First-principles data

## ZrCl2(NiPr2) + Cl⁻ channel of DEA to gaseous ZrCl3(NiPr2)
PBE0-D3(BJ)//ωB97X-D3(BJ) results
remark: not checked against measurements
0 K thermochemical limit for the reaction: 1.54 eV

## zinc-blende InP (space group F-43m), Ge on P's site, charge 0, spin 1/2, about C1 symmetry, nucleus: P with 4 In at 2.55 to 2.58 Å, 4.13 Å from the atom with the most spin
r²SCAN on HSE06 geometries results
remark: sensitive to the k-mesh; the isotropic part lacks core polarization
³¹P isotropic hyperfine interaction a_iso: 26.1 MHz
anisotropic part of the ³¹P hyperfine tensor, (A∥ − a_iso)/2: 15.7 MHz

## lone N2 molecule on free-standing monolayer 1H-MoS2 with one Mo and its full shell of six S neighbours removed
r²SCAN+rVV10 results
remark: r2SCAN+rVV10 missed its lab check on the few such cases measured; the empty opening is metastable; one such state, which may not be the lowest
energy with respect to the free gas in the chemisorbed configuration: -2.04 eV

## monoclinic HfO2 (space group P21/c), Lu on Hf's site next to Sn on Hf's site, in its lowest form at each charge
HSE06 results
remark: the supercell may bias an open shell's anisotropy; not checked against measurements
ε(0/-1) − E_VBM at ΔV/V = -1.5% (hydrostatic): 0.566 eV
ε(0/-1) − E_VBM at ΔV/V = +1.5% (hydrostatic): 0.613 eV
CTL (0/-1) referenced to the valence band edge, -2% in-plane biaxial strain on (001): 0.674 eV
CTL (0/-1) referenced to the valence band edge, +2% in-plane biaxial strain on (001): 0.575 eV
defect level E(0/-1) − Ev, uniaxially stressed along [100] to -1% strain: 0.639 eV
defect level E(0/-1) − Ev, uniaxially stressed along [100] to +1% strain: 0.525 eV

## O2* → 2 O* on EtCp-precovered Ir(211) (1.6 EtCp/nm²), 1.82 nm² cell
harmonic transition-state theory on optB88-vdW//rev-vdW-DF2 results
remark: the same calculation in rev-vdW-DF2 missed its lab check on clean surfaces' barriers; no saddle was found on the path; may be too fast, as any rise to the separated fragments isn't counted
300 °C reverse rate constant per site at unit coverages, log10(k/s⁻¹): -10.2

## CuI (space group F-43m), in tension along [111], other stresses relaxed
PBEsol results
true tensile stress at 15% strain: 8.40 GPa
true tensile stress at 15.6% strain: 8.49 GPa
true tensile stress at 16.2% strain: 8.38 GPa
true tensile stress at 16.6% strain: 2.84 GPa
true tensile stress at 16.9% strain: 2.61 GPa
true tensile stress at 17.5% strain: 2.23 GPa

## diamond (carbon), S_C–N_C complex, in its lowest form at each charge
HSE06 results
V_rel (q = +1, EF = VBM): 9.1 Å3
relaxation volume of the defect with charge +1, electron chemical potential at the CBM: 10.0 Å3
rate of change of the formation energy with equibiaxial tensile strain in (001), charge +1, Fermi level at the top of the valence band: -473 meV/%
strain derivative of the defect formation energy for uniaxial stress along [110] (tensile strain positive), charge state +1, EF at the VBM, minimum over defect orientations: -342 meV/%
strain coefficient of the formation energy (tension positive) for uniaxial loading along [110] with free lateral relaxation, most positive over orientations, charge +1, Fermi level at EV: -126 meV/%

## chlorine-terminated germanium (111) surface with one Cl on each topmost atom, recoil ejection of GeCl from the surface, kick along the outward normal to the group GeCl as a whole, which has 3 Ge-Ge bonds to the surface and whose Ge lies 2.16 Å below the highest atom, 1.25 nm² cell at 0 K
HSE06 on r²SCAN geometries results
remark: the same calculation in r2SCAN missed its lab check on differences between elements' cohesive energies
frozen-geometry removal energy E_rem of neutral GeCl: 4.82 eV

## m-zirconium oxide, Nb_Zr, charge 0, spin 1/2, about C1 symmetry, nucleus: O with 3 Zr at 2.16 to 2.28 Å and 1 Nb at 2.17 Å, 2.17 Å from the atom with the most spin
r²SCAN on HSE06 geometries results
CQ(¹⁷O): -1.06 MHz
Voronoi spin population of the atom: 0.032 electrons

## a single Ir adatom on monolayer 1T-HfSe2
rev-vdW-DF2 results
remark: the same calculation in r2SCAN+rVV10 missed its lab check on barriers
lowest hopping diffusion barrier: 0.497 eV

## reaction MoO2I2(g) + 7/3 BH3(g) → Mo(s) + 1/3 BI3(g) + 2 BH2OH(g) + HI(g)
r²SCAN+rVV10//rev-vdW-DF2 results
remark: this method missed its lab check, putting depositions too far uphill
electronic reaction energy ΔEr: -2.98 eV
reaction Gibbs energy at 200 °C with all gaseous species at partial pressures of 1 bar: -2.72 eV
reaction Gibbs energy at 300 °C with all gaseous species at partial pressures of 1 bar: -2.71 eV
reaction Gibbs energy at 400 °C with all gaseous species at partial pressures of 1 bar: -2.70 eV

## amorphous InGaZnO_x (In/Ga/Zn molar ratio 3/1/1), O atom (bonded to 3 In at 2.06 to 2.17 Å), defect-free, quenched sample 7
LAK on r²SCAN geometries results
remark: such values missed their lab check; a learned potential made the glass
¹⁷O QCC (C_Q): 2.85 MHz

## amorphous In-Ga-O with In:Ga = 1:2, O atom (bonded to 1 In and 2 Ga; 3.10 Å from the defect) (the higher in shift of 2 such) at an O vacancy (charge 0; the missing O was bonded to 2 In and 1 Ga; nearest metals Ga at 1.4 Å, In at 2.1 Å, In at 2.5 Å, Ga at 2.9 Å and Ga at 3.3 Å)
r²SCAN results
remark: not checked against measurements; a learned potential made the glass; with the core hole its sign may differ
initial-state O 1s core-level binding energy shift relative to the O average in the defect-free film: -0.02 eV
initial-state ΔBE(O 1s) vs. the same atom without the defect: 0.16 eV

## 4H-carborundum, O_i–P_C complex, 4H polytype, charge 0, spin 1/2, on the quasi-cubic site of C, about C1 symmetry, nucleus: P with 1 O at 1.56 Å and 3 Si at 2.11 to 2.14 Å, part of the defect, 2.91 Å from the atom with the most spin
DD-PBE0 on HSE06 geometries results
remark: this charge is never the stable one; probably depends on the cell's size; sensitive to the k-mesh; the isotropic part lacks core polarization
³¹P isotropic hyperfine interaction a_iso: 126 MHz
anisotropic part of the ³¹P hyperfine tensor, (A∥ − a_iso)/2: 17.4 MHz

## cubic boron monoarsenide (space group F-43m), H_i–Be_B complex, charge 0, Cs symmetry, local vibrational mode: the 4th highest of 5, a bend or wag of H across its bonds to Be and As, in a phonon gap
r²SCAN results
remark: its lab check passed, but had no case like this
deuterium isotopic shift Δν in the harmonic approximation (D substituted for the defect H): -132.6 cm⁻¹
H/D wavenumber ratio in the harmonic approximation on deuteration of the defect: 1.362

## GaN(10-10) (bare), band of the antisymmetric C-H stretch of CH3 bonded to N (4 modes per cell) at the reacting site after the step SiMe3(NMe2) → SiMe3* + NMe2*, 1.0 nm² cell
rev-vdW-DF2 results
remark: the product may have lower forms
ω_harm (intensity-weighted mean): 2898 cm⁻¹

## (101) face of α-cristobalite SiO2 carrying 4.9 OCH3 per nm², etch step (*O)3Si(OCH3) + HF(g) + NH3(g) → (*O)3SiF + CH3OH(g) + NH3(g) (HF replacing OCH3, with NH3 as the proton's relay), 1.63 nm² cell
HSE06-D3(BJ)//r²SCAN+rVV10 with a ωB97M-V cluster correction results
remark: not checked against measurements
co-adsorption energy of the two reactant molecules (negative if bound): -0.98 eV
reaction energy ΔEr (free reactants → free products): -0.23 eV
reaction energy from separated reactants to adsorbed products: -0.98 eV
ΔE for desorbing both volatile reaction products: 0.74 eV

## HCOOH* → CHOH* + O* on Ru(0001) at a DMPD precoverage of 1.3 nm⁻², 1.59 nm² cell, dmpd: 2,4-dimethylpentadienyl
harmonic transition-state theory on r²SCAN+rVV10//rev-vdW-DF2 results
remark: the same calculation in rev-vdW-DF2 missed its lab check on clean surfaces' barriers
200 °C forward rate constant, log10(k/s⁻¹): 5.9
300 °C forward rate constant, log10(k/s⁻¹): 7.0
400 °C forward rate constant, log10(k/s⁻¹): 7.8

## amorphous InGaZnO_x (In/Ga/Zn molar ratio 10/1/1), In atom (bonded to 5 O; 2.95 Å from the defect) at interstitial H (charge +1; as a hydroxyl; nearest metals Zn at 2.5 Å, In at 2.8 Å, In at 2.9 Å, In at 2.9 Å and In at 3.0 Å)
r²SCAN results
remark: such values missed their lab check, which had only other elements; a learned potential made the glass
¹¹⁵In quadrupole coupling C_Q (eQV_zz/h): -210 MHz
asymmetry ηQ of the quadrupole coupling tensor: 0.57

## CH3C(CH2)O* → CH2C(CH2)O* + H* on Pt(111)
rev-vdW-DF2 results
remark: this method missed its lab check
transition-state energy relative to the adsorbed reactant: 0.73 eV

## amorphous In-Ga-O with In:Ga = 2:1, O atom (bonded to 1 In and 2 Ga; 3.38 Å from the defect) at an O vacancy holding two H (charge +2; as one H on metal and a hydroxyl; the missing O was bonded to 2 In and 1 Ga; nearest metals Ga at 1.9 Å, In at 2.2 Å, In at 2.2 Å, In at 3.4 Å and In at 3.7 Å)
r²SCAN results
remark: not checked against measurements; a learned potential made the glass; without the cell's charged background, about 0.2 eV higher per unit of positive charge; with the core hole its sign may differ
initial-state O 1s core-level binding energy shift relative to the O average in the defect-free film: -0.14 eV
initial-state ΔBE(O 1s) vs. the same atom without the defect: 0.05 eV

## O_i in a-InGaZnO4, at a site where it rests at charge 0 as a peroxide ion, with O bonded to Ga at 1.98 Å, Zn at 2.23 Å, In at 2.25 Å, and O bonded to Ga at 1.97 Å, Zn at 2.43 Å, Fermi level at the conduction band minimum, against ½O2
r²SCAN results
remark: a learned potential made the glass; not checked against measurements, and a related check on crystals missed; one site in one model; the holes would rather be in the valence band
formation energy in charge state 0: 1.05 eV

## O vacancy with 2 La substituting for 2 neighboring Hf near the a-HfO2/a-SiO2 interface, 1.2 Å into the amorphous HfO2 from interface 1
TASK results
remark: one site in one model; shallow levels aren't counted; a nearby site is lower; a lower state of another sort isn't counted
stable charge state at the VBM of amorphous HfO2: 0.00 e
most stable charge state when EF lies at the CBM of a-HfO2: -2 e

## exchange reaction SnH3(CH3)(g) + AlH3(g) → SnH4(g) + AlH2(CH3)(g)
ωB97X-D3(BJ) results
d(Sn-C) for the reacting bond of reactant 1: 2.13 angstrom
first-reactant Mayer bond order for the Sn–C bond that undergoes reaction: 1.04
Sn partial charge in the first reactant (Hirshfeld scheme): 0.39 e
length of the reacting Al–H bond in the second reactant: 1.59 angstrom
Mayer's bond order for the reacting aluminum-hydrogen bond in the second-listed reactant: 0.95
Hirshfeld partial charge on the Al atom of the second reactant: 0.49 e

## zincite (zinc monoxide), Rh_Zn, charge +1, spin 1, about C3v symmetry
r²SCAN on HSE06 geometries results
total spin-up minus spin-down population of the O atoms: 0.55 electrons
total spin-up minus spin-down population of the Rh atoms: 1.40 electrons
total spin-up minus spin-down population of the Zn atoms: 0.06 electrons

## corundum (aluminium oxide), F_O–C_O complex, charge 0, spin 1/2, about C1 symmetry, nucleus: C with 4 Al at 1.90 to 1.97 Å, part of the defect and with the most spin
r²SCAN on HSE06 geometries results
remark: in a test radical the isotropic part was over 25% off the all-electron value
isotropic ¹³C hyperfine coupling constant: 84.4 MHz
dipolar ¹³C hyperfine coupling constant T (A∥ = a_iso + 2T): 66.3 MHz

## wurtzite aluminium nitride, Mn_Al, charge +2, spin 1, about C3v symmetry, nucleus: Al with 4 N at 1.86 to 2.00 Å, 3.1 Å from the atom with the most spin, mean of 3 alike
DD-PBE0 on HSE06 geometries results
remark: the isotropic part lacks core polarization
²⁷Al isotropic hyperfine coupling constant: 7.34 MHz
axial part b of the aluminum-27 hyperfine interaction (A∥ = A_iso + 2b): 1.16 MHz

## amorphous Si3N4 with 4.3 NH2/nm² and 4.3 NH/nm², band of the rock of CH3 bonded to N (the 2nd highest in wavenumber of 4 such; one mode per cell) at the reacting site after the step N-H* + Hf(NMe2)4 → N-Hf(NMe2)3* + HNMe2, 1.2 nm² cell
rev-vdW-DF2 results
remark: such values missed their lab check in r2SCAN+rVV10; one small patch, and a learned potential made the glass; the product may have lower forms
ω_harm: 1179 cm⁻¹

## zinc-blende ZnS(110), with one H2S for each top Zn, a third of them split into SH and H, recoil ejection of Zn(SH) from the surface, kick along the outward normal to the group Zn(SH) as a whole, which has 3 Zn-S bonds to the surface and whose Zn lies 2.71 Å below the highest atom, 1.22 nm² cell at 0 K, one trajectory after a recoil of 10.83 eV
r²SCAN molecular dynamics results
E_kin,⊥(Zn(SH)) at t = 12.85 fs: 10.27 eV
E_kin,⊥(Zn(SH)) at t = 22.99 fs: 9.45 eV
E_kin,⊥(Zn(SH)) at t = 35.73 fs: 8.28 eV
E_kin,⊥(Zn(SH)) at t = 48.92 fs: 7.08 eV
E_kin,⊥(Zn(SH)) at t = 62.12 fs: 6.00 eV
E_kin,⊥(Zn(SH)) at t = 77.52 fs: 4.92 eV

## hydrogen-terminated silicon (100)-(2×1) with one hydrogen atom at each end of every dimer, band of the bend of CH bonded to two C and Si (mixed with the bend of CH bonded to two C; C-C stretch of CH bonded to two C; the 3rd highest in wavenumber of 3 such; one mode per cell) at the reacting site after the step Si-H* + CoCp2 → Si-C5H5* + CoH(C5H5), 1.2 nm² cell
r²SCAN+rVV10 results
remark: the product may have lower forms
ω_harm: 957 cm⁻¹

## Ta[N(CH3)2]5 on the clean Al(111) surface, coverage 0.91 per nm², intact
r²SCAN+rVV10 results
shortest non-bonded adsorbate H to surface Al distance: 2.78 angstrom
largest Ta-N bond length change upon adsorption: 0.011 angstrom
largest C-H bond length change upon adsorption: 0.011 angstrom

## shorted metal-ferroelectric-metal structure of Pca2_1 ZrO2(001) with W(110) as top and bottom electrodes, 8 cation planes thick, bcc W strained to fit the film, abrupt single-domain model, polarization counted from cubic fluorite, with 1/2 O added and 1/2 H added for each outermost cation at its top interface, polarized toward the top interface
RPBE on r²SCAN+rVV10 geometries results
remark: the same calculation in HSE06 missed its lab check
electron barrier height for polarization directed away from the interface: 1.35 eV
electron Schottky barrier height with polarization pointing toward the interface: 1.16 eV
EF − EV at the interface that the polarisation points away from: 2.61 eV
hole injection barrier at the electrode to which the polarization points: 2.80 eV